Calculated properties

Within GGA-PBEsol, a Te-on-I substitution (TeI) in a sheet of cadmium diiodide (CdI<sub>2</sub>) (1 in 24) is found to have a net spin moment of the cell of 1 μB and a largest spin moment on one atom of 0.313 μB.

Within r²SCAN, the (110) surface of AuNiSb (F-43m) (10.6 Å film) is found to have a mean distance to the nearest neighbour of 2.570 Å, a distance between the film's outermost nuclei of 8.534 Å and a shortest distance between two atoms of 2.530 Å.